In experiments on Sr2MgWO6 (I4/m), the optical gap is 3.6 eV (onset of absorption, approximate). According to HSE06, Sr2MgWO6 (space group I4/m) has a calculated lowest direct bandgap of 4.50 eV. At the r2SCAN level, the hexagonal NbFe6Ge6 (0001) surface (space group P6/mmm) shows a work function Φ of 5.10 eV. At the AFQMC on cohesion (with the RPA's size correction) level, ilmenite CdSnO3 (space group R-3) shows an AFQMC atomization energy per atom of 4.234 eV atom⁻¹ and a fraction of the cohesive energy due to electron correlation of 47 %. According to r2SCAN, monoclinic Ti3Nb2Mo (space group P2_1/m) has a magnetic moment of 0.00 μB/atom. At the r2SCAN level, tetragonal V8Ga (space group I4/mmm) shows a mass per unit volume of 6.50 g/cm^3, a ΔE vs. competing phases of 34 meV/atom, an atomisation energy per atom of 4.56 eV atom⁻¹ and a Fermi-level density of states of 0.98 per eV per atom. At the r2SCAN level, orthorhombic Sc3Ni2Zn3 (space group Cmcm) shows a formation energy from the elements of -0.38 eV atom⁻¹. According to r2SCAN, the orthorhombic Zr2Rh5Ga (041) surface (space group Pbam) has a surface formation energy of 2.17 J m-2. At the PBEsol+DMFT at 600 K with a fixed double counting, paramagnetic level, cubic MnIr7 (space group Fm-3m) shows an energy gap from paramagnetic DMFT of 0.0 eV, a maximum DMFT instantaneous local moment √⟨m_z²⟩ of 3.13 μB and a maximum persistent local moment μ_loc (one Cartesian component, paramagnetic DMFT) of 2.70 μB. According to r²SCAN with spin-orbit coupling, self-consistent, tetragonal Co2B (space group I4/mcm) has a self-consistent r2SCAN magnetocrystalline anisotropy constant K of -2.07 MJ/m³ and a MAE per magnetic atom (r2SCAN, self-consistent) of -0.166 meV. At the r²SCANh level, Ruddlesden–Popper Sr3V2O7 (space group I4/mmm) shows a calculated VBM–CBM gap of 1.20 eV. According to the RPA on formation and cohesion (on r²SCAN's orbitals), orthorhombic ZrFeCo (space group Imma) (remark: from hcp Zr and ferromagnetic hcp Co) has a formation energy from exact exchange plus RPA correlation (EXX+RPA) of -0.244 eV atom⁻¹. At the r2SCAN level, NaYPd6O8 (space group Pm-3) shows an average volume per atom of 11.9 Å3/atom.